Computed values

Q: What does GGA-PBEsol give for a film with its surfaces parallel to the (100) planes of Pd5Au7 (thickness ≈ 13 Å, indexed as {10-12} in the underlying hexagonal cell, Ag substituted for the outermost Au)?
A: The mean nearest-neighbour distance is 2.776 Å, the thickness d from the bottommost to the topmost atom is 11.22 Å and the dNN between a substituted site and the rest of the film is 2.806 Å.

Q: What does r²SCAN give for an ordered Sr0.5Ca0.5AuZn(11-20) slab (space group P-3m1, #164) (9.0 Å slab)?
A: The mean nearest-neighbour distance is 2.754 Å, the geometric slab thickness excluding atomic radii is 6.843 Å and the minimum interatomic distance is 2.550 Å.

Q: What does r²SCAN give for a PdAuIn2(110) slab (space group P4/mmm, #123) (7.0 Å slab)?
A: The mean nearest-neighbour distance is 2.846 Å, the geometric slab thickness excluding atomic radii is 5.023 Å and the minimum interatomic distance is 2.741 Å.

Task: estimate the r²SCAN result for a MoRh2Al(110) slab (space group P4/mmm, #123) (9.9 Å slab).
Answer: mean nearest-neighbour distance 2.545 Å, geometric slab thickness excluding atomic radii 8.404 Å and minimum interatomic distance 2.470 Å

Task: estimate the GGA-PBEsol result for a film with its surfaces parallel to the (100) planes of YMn2GeSi (about 8 Å thick, with rhenium in place of the outermost manganese).
Answer: mean nearest-neighbour distance 2.499 Å, thickness d from the bottommost to the topmost atom 6.830 Å and dNN between a substituted site and the rest of the film 2.390 Å

Task: estimate the r²SCAN result for the (110) surface of NiCu2Zn3 (space group P4/mmm) (7.6 Å film).
Answer: mean nearest-neighbour distance 2.486 Å, geometric slab thickness excluding atomic radii 5.735 Å and minimum interatomic distance 2.405 Å

Task: estimate the r²SCAN result for an IrGeP(100) slab (space group Pmn21, #31) (10.1 Å slab).
Answer: mean nearest-neighbour distance 2.341 Å, geometric slab thickness excluding atomic radii 8.764 Å and minimum interatomic distance 2.250 Å

Q: What does GGA-PBEsol give for a film with its surfaces parallel to the (10-10) planes of TiPdIn (about 8 Å thick, with gallium in place of the outermost indium)?
A: The mean nearest-neighbour distance is 2.576 Å, the thickness d from the bottommost to the topmost atom is 6.476 Å and the dNN between a substituted site and the rest of the film is 2.574 Å.

Q: What does r²SCAN give for a TaCo3(10-10) slab (space group P63/mmc, #194) (8.8 Å slab)?
A: The mean nearest-neighbour distance is 2.431 Å, the geometric slab thickness excluding atomic radii is 7.162 Å and the minimum interatomic distance is 2.366 Å.

Task: estimate the GGA-PBEsol result for a Fe3PtPd2(110) slab (space group Pmmm, #47) (4.3 Å slab).
Answer: mean nearest-neighbour distance 2.490 Å, geometric slab thickness excluding atomic radii 2.280 Å and minimum interatomic distance 2.418 Å

Task: estimate the r²SCAN result for a Sc3Rh4Zn(10-10) slab (space group R-3m, #166) (3.8 Å slab).
Answer: mean nearest-neighbour distance 2.514 Å, geometric slab thickness excluding atomic radii 2.850 Å and minimum interatomic distance 2.354 Å

Task: estimate the HSE result for a KLiO(010) slab (space group Cmce, #64) (9.5 Å slab).
Answer: mean nearest-neighbour distance 2.045 Å, geometric slab thickness excluding atomic radii 8.048 Å and minimum interatomic distance 1.699 Å

Task: estimate the GGA-PBEsol result for a film with its surfaces parallel to the (10-10) planes of MgNi2In (thickness ≈ 11 Å, indices referred to the ordered cell, Tl substituted for the outermost In).
Answer: mean nearest-neighbour distance 2.453 Å, thickness d from the bottommost to the topmost atom 9.969 Å and dNN between a substituted site and the rest of the film 2.628 Å

Task: estimate the r²SCAN result for an ordered Mg0.5Zn0.5Sc(110) slab (space group Fm-3m, #225) (7.3 Å slab).
Answer: mean nearest-neighbour distance 2.902 Å, geometric slab thickness excluding atomic radii 5.692 Å and minimum interatomic distance 2.838 Å

Q: What does r²SCAN give for a TiPdNiAu(100) slab (space group I-4m2, #119) (11.5 Å slab)?
A: The mean nearest-neighbour distance is 2.622 Å, the geometric slab thickness excluding atomic radii is 9.933 Å and the minimum interatomic distance is 2.496 Å.

Task: estimate the HSE result for the (100) face of gallium orthotantalate (GaTaO4) (space group I41md, #109) (9.8 Å slab).
Answer: mean nearest-neighbour distance 1.905 Å, geometric slab thickness excluding atomic radii 9.112 Å and minimum interatomic distance 1.824 Å

Task: estimate the r²SCAN result for a Hf3VAl2C2(11-20) slab (space group P3m1, #156) (7.9 Å slab) (remark: doubtful).
Answer: mean nearest-neighbour distance 2.256 Å, geometric slab thickness excluding atomic radii 6.612 Å and minimum interatomic distance 1.954 Å

Task: estimate the GGA-PBEsol result for a film with its surfaces parallel to the (110) planes of LaPtAs (thickness ≈ 7 Å, indices referred to the ordered cell, Eu substituted for the outermost La).
Answer: mean nearest-neighbour distance 2.633 Å, thickness d from the bottommost to the topmost atom 6.177 Å and dNN between a substituted site and the rest of the film 3.001 Å

Task: estimate the HSE result for the (100) surface of Ga2AlN2P (space group Imm2) (5.1 Å film).
Answer: mean nearest-neighbour distance 1.929 Å, geometric slab thickness excluding atomic radii 4.247 Å and minimum interatomic distance 1.796 Å

Task: estimate the r²SCAN result for a MgTi2Ga2(100) slab (space group P4/mbm, #127) (10.4 Å slab).
Answer: mean nearest-neighbour distance 2.618 Å, geometric slab thickness excluding atomic radii 9.020 Å and minimum interatomic distance 2.483 Å

Q: What does r²SCAN give for a Ti2MoPd(110) slab (space group Fm-3m, #225) (6.6 Å slab)?
A: The mean nearest-neighbour distance is 2.654 Å, the geometric slab thickness excluding atomic radii is 4.319 Å and the minimum interatomic distance is 2.643 Å.

Q: What does HSE give for a hollandite-type manganese(IV) oxide(110) slab (13.7 Å slab) (remark: not the ground state)?
A: The mean nearest-neighbour distance is 1.851 Å, the geometric slab thickness excluding atomic radii is 12.91 Å and the minimum interatomic distance is 1.800 Å.

Task: estimate the r²SCAN result for a Hf3Co2Zn3(10-10) slab (space group P-62m, #189) (5.8 Å slab).
Answer: mean nearest-neighbour distance 2.533 Å, geometric slab thickness excluding atomic radii 4.448 Å and minimum interatomic distance 2.457 Å

Task: estimate the r²SCAN result for a Hf3NiGe2(001) slab (space group Pnma, #62) (10.2 Å slab).
Answer: mean nearest-neighbour distance 2.522 Å, geometric slab thickness excluding atomic radii 9.031 Å and minimum interatomic distance 2.325 Å